At the LAK on r2SCAN geometries level, a Ga atom (bonded to 5 O; 3.64 Å from the defect) at interstitial H (charge +1; as a hydroxyl; nearest metals Ga at 2.6 Å, In at 2.6 Å, Zn at 2.6 Å, Zn at 2.9 Å and Ga at 3.2 Å) in InGaZnO4 in the amorphous phase (remark: such values missed their lab check; a learned potential made the glass; includes a lasting rearrangement of the glass) shows a ⁷¹Ga quadrupolar coupling constant C_Q of 18.4 MHz.